CCSD(T)//ωB97X-D3(BJ) gives the oxidative addition reaction MoCl4 + SiH4 → MoH(SiH3)Cl4 in the gas phase (remark: the same calculation in ωB97M-V missed its lab check on transition metals' reaction enthalpies; a species has a lower, rearranged form) a reaction enthalpy at 298 K of 108.8 kJ/mol.
ωB97M-V//ωB97X-D3(BJ) gives the gas-phase reaction of WF6 with CH3CH(CH3)OH to form W(CH3CH(CH3)O)F5 by proton transfer and HF elimination (remark: this method missed its lab check on transition metals' reaction enthalpies) a reaction enthalpy at 298 K of -22.9 kJ/mol, a Gibbs energy of reaction at 100 °C and 1 bar of -18.7 kJ/mol, a Gibbs energy of reaction at 200 °C and 1 bar of -16.7 kJ/mol, a Gibbs energy of reaction at 300 °C and 1 bar of -14.7 kJ/mol and a Gibbs energy of reaction at 400 °C and 1 bar of -12.7 kJ/mol.
ωB97M(2)//PBE0-D3(BJ) gives the gas-phase reaction Al(N(CH3)2)3 → Al(N(CH3)2) + CH3N(CH3)N(CH3)CH3 (remark: not checked against measurements) a reaction enthalpy at 298 K of 347.1 kJ/mol.
r2SCAN+rVV10//PBE0-D3(BJ) gives the gas-phase reaction Al(C2H5)2Br → AlH(C2H5)Br + C2H4 (remark: the same calculation in ωB97M-V missed its lab check) a reaction enthalpy at 298 K of 133.3 kJ/mol.
PW6B95-D3(BJ)//ωB97X-D3(BJ) predicts that the gas-phase reaction Si(CH3)3(NHSi(CH3)3) + SiH(OSiH3)3 → Si(CH3)3(Si(OSiH3)3) + Si(CH3)3(NH2) (second reactant: a molecular model of a hydride; surface modeled: silica) (remark: not checked against measurements) has a reaction enthalpy at 298 K of 81.1 kJ/mol.
ωB97M-V//PBE0-D3(BJ) predicts that the gas-phase reaction Al(CH2CHCH2)I2 → AlHI2 + CH2CCH2 (remark: not checked against measurements) has a reaction enthalpy at 298 K of 169.3 kJ/mol.
CCSD(T)//ωB97X-D3(BJ) predicts that the gas-phase addition reaction of VOCl3 with SiH4 giving VH(SiH3O)Cl3 (remark: not checked against measurements) has a reaction enthalpy at 298 K of 18.1 kJ/mol.
r2SCAN-D4//ωB97X-D3(BJ) gives the gas-phase proton-transfer reaction WCl5 + N2H4 → W(NH2NH)Cl4 + HCl (remark: the same calculation in ωB97M-V missed its lab check on transition metals' reaction enthalpies; strong spin-orbit coupling is left out) a reaction enthalpy at 298 K of -48.0 kJ/mol.
PBE0-D3(BJ)//ωB97X-D3(BJ) gives the gas-phase reaction Ru(tmm)(CO)2 + Si(OH)3(Si(OH)3) → Ru(Si(OH)3)2(tmm)(CO)2 (second reactant: a molecular model of an oxygen vacancy, which is an Si-Si bond; surface modeled: silica; tmm: trimethylenemethane) (remark: not checked against measurements) a reaction enthalpy at 298 K of -176.4 kJ/mol.
ωB97M-V//PBE0-D3(BJ) gives the gas-phase reaction Be(OiPr)2 → Be(OH)(OiPr) + propene (remark: not checked against measurements) a reaction enthalpy at 298 K of 56.1 kJ/mol, a Gibbs energy of reaction at 298 K and 1 bar of 3 kJ/mol, a Gibbs energy of reaction at 500 K and 1 bar of -37 kJ/mol and a Gibbs energy of reaction at 700 K and 1 bar of -76 kJ/mol.
CCSD(T)//PBE0-D3(BJ) predicts that the gas-phase reaction HfCl3(NEtMe) → HfCl3(NHMe) + C2H4 (remark: not checked against measurements) has a reaction enthalpy at 298 K of 85.0 kJ/mol.
r2SCAN-D4//ωB97X-D3(BJ) gives the gas-phase reaction Hf(N(CH3)2)4 + cyclo[NHSiH2NHSiH2] → Hf(cyclo[NSiH2NHSiH2])(N(CH3)2)3 + HN(CH3)2 (second reactant: a molecular model of a silazane ring of two Si; surface modeled: silicon nitride) (remark: not checked against measurements; a structure keeps a stray imaginary mode) a reaction enthalpy at 298 K of -32.8 kJ/mol.
r2SCAN-D4//PBE0-D3(BJ) gives the gas-phase reaction InH2Cl → InH + HCl (remark: not checked against measurements) a reaction enthalpy at 298 K of 139.2 kJ/mol.
ωB97M-V//ωB97X-D3(BJ) gives the gas-phase ligand exchange IrCl3 + AlH3 → IrHCl2 + AlH2Cl (remark: not checked against measurements; strong spin-orbit coupling is left out) a reaction enthalpy at 298 K of -192.8 kJ/mol, a Gibbs energy of reaction at 100 °C and 1 bar of -197.7 kJ/mol, a Gibbs energy of reaction at 200 °C and 1 bar of -199.3 kJ/mol, a Gibbs energy of reaction at 300 °C and 1 bar of -200.8 kJ/mol and a Gibbs energy of reaction at 400 °C and 1 bar of -202.4 kJ/mol.
PBE0-D3(BJ)//ωB97X-D3(BJ) gives the gas-phase reaction HfCl4 + SiH(NH2)3 → HfHCl3 + SiCl(NH2)3 (second reactant: a molecular model of a hydride on nitride; surface modeled: silicon nitride) (remark: not checked against measurements; the pair has a much lower bound form, so the molecule may stay on the site instead) a reaction enthalpy at 298 K of 82.7 kJ/mol.
r2SCAN-D4//PBE0-D3(BJ) gives the gas-phase reaction BCl2(OMe) → BHCl2 + HCHO (remark: not checked against measurements) a reaction enthalpy at 298 K of 230.5 kJ/mol.